Computed values

Task: estimate the DFT (PBEsol) result for MnCuBaTe<sub>3</sub> (P2<sub>1</sub>/m).
Answer: density 6.405 g cm⁻³, mean nearest-neighbour (NN) spacing 2.781 Å, cell length a 8.667 Å, unit cell dimension b 4.208 Å, length of lattice vector c 9.513 Å and β (conventional cell) 107.4 degrees

Task: estimate the r2SCAN meta-GGA result for RhCaP (P4<sub>2</sub>/mmc).
Answer: density 4.188 g cm⁻³, mean nearest-neighbour (NN) spacing 2.392 Å, cell length a 4.335 Å, length of lattice vector c 7.340 Å and mean bond length between the P site and its 2 nearest neighbours 2.168 Å

Q: What does HSE06+D3 give for C<sub>8</sub>H<sub>26</sub>Al<sub>2</sub>N<sub>4</sub> (P-1)?
A: The density is 1.165 g cm⁻³, the mean nearest-neighbour (NN) spacing is 1.180 Å, the cell length a is 6.070 Å, the unit cell dimension b is 6.835 Å, the length of lattice vector c is 8.552 Å and the avg. 1NN shell distance (Al site) is 1.589 Å.

Q: What does r2SCAN meta-GGA give for Ba4CuNiF12 (C2/m)?
A: The density is 5.597 g cm⁻³, the mean nearest-neighbour (NN) spacing is 2.238 Å, the cell length a is 5.764 Å, the unit cell dimension b is 16.07 Å, the length of lattice vector c is 5.763 Å and the β (conventional cell) is 90.00 degrees.

Task: estimate the rev-vdW-DF2 result for WSn2PtTe8 (P3m1).
Answer: density 7.985 g cm⁻³, mean nearest-neighbour (NN) spacing 2.865 Å, cell length a 4.003 Å, length of lattice vector c 24.54 Å and mean bond length between the W site and its 6 nearest neighbours 2.805 Å

Task: estimate the DFT (PBEsol) result for USn (P63/mmc).
Answer: density 10.70 g cm⁻³, mean nearest-neighbour (NN) spacing 2.949 Å, cell length a 4.772 Å, length of lattice vector c 5.613 Å and closest interatomic contact involving tin 3.092 Å

Task: estimate the r2SCAN meta-GGA result for ZrSi3C2Ge2 (Cm) (at 1.5 GPa).
Answer: density 4.844 g cm⁻³, mean nearest-neighbour (NN) spacing 2.069 Å and avg. 1NN shell distance (Zr site) 2.465 Å

Task: estimate the HSE06 hybrid DFT result for Sr2Ca2Sb2Se (I4/mmm).
Answer: density 3.929 g cm⁻³, mean nearest-neighbour (NN) spacing 2.964 Å, cell length a 5.324 Å, length of lattice vector c 17.23 Å and mean bond length between the Se site and its 4 nearest neighbours 2.662 Å

Q: What does r2SCAN meta-GGA give for Ni<sub>3</sub>VSe<sub>4</sub> (P-42m)?
A: The density is 5.884 g cm⁻³ and the mean nearest-neighbour (NN) spacing is 2.341 Å.

Q: What does r2SCAN+D3(BJ) give for C<sub>2</sub>H<sub>4</sub>Sb<sub>4</sub> (Cc) (under 4.5 GPa)?
A: The density is 5.619 g cm⁻³, the mean nearest-neighbour (NN) spacing is 1.668 Å, the longest Sb bond length in the first coordination shell is 2.873 Å and the relative volume variation is -23.73 %.

Q: What does HSE06 hybrid DFT give for InK<sub>2</sub>SbI<sub>6</sub> (R3)?
A: The density is 3.797 g cm⁻³, the mean nearest-neighbour (NN) spacing is 3.174 Å, the cell length a is 8.556 Å, the length of lattice vector c is 22.27 Å and the mean bond length between the Sb site and its 6 nearest neighbours is 3.031 Å.

Task: estimate the r2SCAN meta-GGA result for In<sub>2</sub>CdPd<sub>3</sub>Y<sub>3</sub> (Amm2).
Answer: density 7.863 g cm⁻³, mean nearest-neighbour (NN) spacing 2.867 Å, cell length a 3.863 Å, unit cell dimension b 13.20 Å, length of lattice vector c 7.688 Å and mean bond length between the In site and its 12 nearest neighbours 3.158 Å